Simulation summary

Task: estimate the vdW-DF2 result for FeCo2Zn intermetallic (Fm-3m).
Answer: electronic DOS in a window of about ±0.2 eV centered on the Fermi energy 0.744 states/eV per atom, mean Fermi speed 2.652 10⁵ m/s, spin polarization near the Fermi level -50.96 % and largest atomic spin magnetic moment 2.658 μ_B